Calculated properties

Task: estimate the r²SCAN-D4/SMD//B3LYP-D4 result for neutral aqueous hydrolysis of MoO2(OH)–OMoO2OH (a cluster mimicking MoO3) at the Mo–O bond (hydrolysis pathway, in pure water, 2 extra water molecules treated explicitly) (remark: this method missed its lab check; the change with temperature is unreliable; the metal has fewer neighbors than in many solids, so may react far more easily than its film; the metal may hold too few waters; ωB97M-V's barriers on metals are below measured ones; forms with a further bridge, which can be much lower, were left out).
Answer: common logarithm of the transition-state theory (TST) rate per bond per second in pure water at 80 °C 7.7 and common logarithm of the transition-state theory (TST) rate per bond per second in pure water at 160 °C 7.5